Computed values

1. SnNbO4 (Cm): HSE calculated least direct gap 2.29 eV, calculated band gap with spin-orbit coupling 1.88 eV
2. Ge1 Na1 O4 Rh1 (Pmmn): r²SCAN lattice thermal conductivity in its best direction at 300 K by the Boltzmann equation in r2SCAN 15.56 W/(m K)
3. Cs4BeSb2 (R-3m): HSE calculated least direct gap 1.92 eV, calculated band gap with spin-orbit coupling 1.68 eV
4. ordered Ga0.4Al0.6Ge2P (Pmm2): r²SCAN net moment 0.00 μB/atom
5. Cu3 Se4 (Amm2): r2SCAN+rVV10 energy of formation -0.09 eV/atom
6. Al2 Be2 O5 (C2221): r²SCAN density 3.53 g/cm³, cohesive energy 6.25 eV/atom
7. (201)-oriented B1 F7 S1 surface (Pnma): r2SCAN+rVV10 surface energy 0.16 J/m2
8. Ca2 Ni3 O8 (C2/m), temperature: 600, bands: hse06, carriers: holes, doping: 19: phonons at Γ and the response to a field (r2SCAN+U+rVV10) static permittivity, as AMSET was given it 11.3, polar phonon's effective energy 59 meV
9. As1 Cu2 Na1 Se4 (I-42m): HSE calculated band gap 1.22 eV
10. N12 Sc7 Ti4 (P-1): r²SCAN bulk modulus 213 GPa
11. N2 Na2 Ta1 (R-3m): r2SCAN+rVV10 density 5.63 g/cm³, energy above competing phases 67 meV/atom, cohesive energy 4.90 eV/atom, states at Fermi level 0.22 per eV per atom
12. Au1 Ba2 In1 O4 (P4/mmm): r2SCAN, with a core hole mean O 1s binding energy with a core hole 528.34 eV, range of the O 1s binding energies over the sites 0.27 eV
13. Hf1 S3 Se1 Sn2 (Pnma): r2SCAN+rVV10 energy of formation -1.01 eV/atom
14. Cl6 Ga3 In3 Se5 Te1 (P1): HSE calculated least direct gap 3.33 eV, density 3.74 g/cm³, energy above competing phases 14 meV/atom
15. In2 Se3 (P21): r2SCAN+rVV10 net moment 0.00 μB/atom
16. Au3 Cu3 Nb2 Te8 (R3m), temperature: 300: derived from AMSET without the carriers' screening of phonons (r2SCAN's bands fitted to HSE06's, with spin-orbit coupling), and from the phonons' Boltzmann equation (r2SCAN) peak figure of merit with holes at 600 K for the lattice scaled from 300 K 1.15
17. Co1 Mn1 Se2 (P-4m2): HSE calculated least direct gap 2.84 eV, calculated band gap with spin-orbit coupling 2.50 eV
18. Li3 Lu4 Na3 O9 (P2/m): HSE calculated band gap 4.22 eV
19. ordered Cd0.5Zn0.5O (P3m1): r²SCAN volume 13.9 Å³/atom
20. In1 O8 P2 Sc1 (I-4m2): HSE calculated least direct gap 5.96 eV, density 4.50 g/cm³, energy above competing phases 28 meV/atom
21. Ba1 Nb2 O6 (R3m): r2SCAN+rVV10 density 5.41 g/cm³, energy above competing phases 86 meV/atom, cohesive energy 6.71 eV/atom; vs experimental value: Ba1 Nb2 O6 (orthorhombic): density = 5.44 g/cm³ (298 K)
22. Ac3ThBi4 (Pm-3m): r²SCAN logarithmic mean energy of the phonons that couple in r2SCAN 8.9 meV, product of λ and the phonons' mean square energy 18 meV²
23. KZnAs (P63/mmc): DD-RSH-CAM with spin-orbit coupling calculated excess of the least direct gap over the band gap by DD-RSH-CAM 0.00 eV
24. IrTe2 (P-3m1): vdW-DF-cx density 10.32 g/cm³, energy above competing phases 27 meV/atom, states at Fermi level 0.58 per eV per atom; vs experimental value: density = 10.3 g/cm³ (X-ray density)
25. Bi1 Sc1 Te1 (P4/nmm): r2SCAN+rVV10 volume 28.3 Å³/atom
26. Cd1 Sb2 Si1 (I-42d): DD-RSH-CAM with spin-orbit coupling calculated excess of the least direct gap over the band gap by DD-RSH-CAM 0.00 eV
27. S4 Sr1 Tb2 (Pnma): r2SCAN+rVV10 shear modulus 34 GPa, Young's modulus 85 GPa
28. N1 Nd1 (R3m): optB86b-vdW energy of formation -1.55 eV/atom; vs experimental value: N1 Nd1 (NaCl type, Fm-3m): formation enthalpy = -73 kcal/mol
29. rosiaite-type SrSb2O6, wavelength: 193, thickness: 2000, diameter: 80, bias: 5, gap: HSE06, bands: semilocal: a photodiode's simulation (drift-diffusion, with HSE06's gap and AMSET on r2SCAN's bands) photodiode bandwidth 3.74 GHz, quantum efficiency at 193 nm 100 %, bandwidth-efficiency product 3.74 GHz, saturation current density 262.6 A/cm²
30. B4 W1 Y1 (Pbam): Boltzmann equation in r2SCAN share of the lattice thermal conductivity that is tunnelling between modes at 300 K by the Boltzmann equation in r2SCAN 1.85 %, mean width of the phonons, as a share of their frequency, at 300 K by the Boltzmann equation in r2SCAN 0.35 %
31. Ge1 Mn2 O8 Zn2 (C2/m): r²SCAN calculated band gap 1.79 eV
32. AgTe4 (R-3m): r²SCAN root-mean-square Fermi velocity 9.60 10⁵ m/s, plasma frequency along a 6.07 eV, plasma frequency along b 6.07 eV, plasma frequency along c 7.14 eV